Calculated properties

At the r²SCAN level, an O atom (bonded to 1 Ga and 2 Zn; to 1 Ga and 3 Zn without the defect; 2.64 Å from the defect) at an O vacancy (charge +2; the missing O was bonded to 1 Ga and 3 Zn; nearest metals Zn at 2.3 Å, Zn at 2.4 Å, Ga at 2.7 Å, Zn at 2.7 Å and Zn at 3.2 Å) in amorphous Ga-Zn mixed oxide with a molar Ga-to-Zn ratio of 1:5 (remark: such values missed their lab check; a learned potential made the glass) shows a ¹⁷O quadrupole coupling C_Q (eQV_zz/h) of 5.24 MHz and an electric field gradient asymmetry parameter of 0.23.

According to LAK on r2SCAN geometries, an O atom (bonded to 3 In and 1 Zn; 3.20 Å from the defect) at an O vacancy (charge +2; the missing O was bonded to 3 In; nearest metals In at 1.9 Å, In at 2.2 Å, In at 2.6 Å, In at 3.5 Å and In at 3.7 Å) in amorphous In-Ga-Zn oxide (In:Ga:Zn = 10:1:1) (remark: such values missed their lab check; a learned potential made the glass; the structure isn't a minimum in HSE06; includes a lasting rearrangement of the glass) has a ¹⁷O quadrupole coupling C_Q (eQV_zz/h) of -2.82 MHz.

At the r²SCAN level, an O atom (bonded to 1 In and 2 Zn; 3.52 Å from the defect) at interstitial H (charge -1; as a hydroxyl; nearest metals Zn at 2.4 Å, Zn at 2.5 Å, Zn at 2.7 Å, In at 3.2 Å and Ga at 3.3 Å) in low-density a-InGaZnO4 model with ρ = 5.53 g·cm⁻³ (remark: such values missed their lab check; a learned potential made the glass; it may ionize in a larger cell; metals trap two of the electrons, and in HSE06 such forms are almost never as stable as charge +1; includes a lasting rearrangement of the glass) shows a ¹⁷O quadrupole coupling C_Q (eQV_zz/h) of 5.60 MHz and an electric field gradient asymmetry parameter of 0.65.

According to r²SCAN, an O atom (bonded to 1 In, 1 Ga and 2 Zn; 3.97 Å from the defect) at interstitial H (charge -1; as a hydroxyl; nearest metals Zn at 2.4 Å, Zn at 2.4 Å, Ga at 2.5 Å, Zn at 2.6 Å and Ga at 2.8 Å) in amorphous oxide with a metal composition of In:Ga:Zn = 4:2:3 (remark: such values missed their lab check; a learned potential made the glass; it may ionize in a larger cell; metals trap two of the electrons, and in HSE06 such forms are almost never as stable as charge +1) has a ¹⁷O quadrupole coupling C_Q (eQV_zz/h) of -2.57 MHz and an electric field gradient asymmetry parameter of 0.09.

At the r²SCAN level, an O atom (bonded to 2 In, 1 Ga and 1 Zn; 2.58 Å from the defect) at an O vacancy (charge 0; the missing O was bonded to 2 In, 1 Ga and 1 Zn; nearest metals In at 1.5 Å, In at 1.7 Å, Ga at 2.3 Å, Zn at 2.9 Å and Ga at 3.4 Å) in amorphous oxide with a metal composition of In:Ga:Zn = 3:1:2 (remark: such values missed their lab check; a learned potential made the glass; includes a lasting rearrangement of the glass) shows a ¹⁷O quadrupole coupling C_Q (eQV_zz/h) of -2.33 MHz and an electric field gradient asymmetry parameter of 0.41.

At the HSE06 on r2SCAN geometries level, an O atom (bonded to 4 In; 3.35 Å from the defect) at interstitial H (charge -1; as H on metal; nearest metals In at 1.8 Å, In at 1.9 Å, In at 3.2 Å, In at 3.3 Å and In at 3.4 Å) in amorphous In2O3 (remark: such values missed their lab check; a learned potential made the glass; usually not the lowest form at this charge; includes a lasting rearrangement of the glass) shows a ¹⁷O quadrupole coupling C_Q (eQV_zz/h) of -4.47 MHz.

According to r2SCAN with semicore states, an O atom (bonded to 3 In and 1 Zn at 1.97 to 2.28 Å) in amorphous oxide with a metal composition of In:Ga:Zn = 4:1:1 (quenched, defect-free, sample ID 4) (remark: such values missed their lab check; a learned potential made the glass) has a ¹⁷O quadrupole coupling C_Q (eQV_zz/h) of 1.45 MHz.

At the r²SCAN level, an O atom (bonded to 2 In, 1 Ga and 1 Zn at 1.96 to 2.16 Å) in amorphous oxide with a metal composition of In:Ga:Zn = 2:1:1 (quenched, defect-free, sample ID 2) (remark: such values missed their lab check; a learned potential made the glass) shows a ¹⁷O quadrupole coupling C_Q (eQV_zz/h) of -2.44 MHz and an electric field gradient asymmetry parameter of 0.88.